Calculated properties

* Cu₄ScInAl₂S₄Se₄ (space group C2, No. 5): DFT (PBEsol) computed band gap 0.90 eV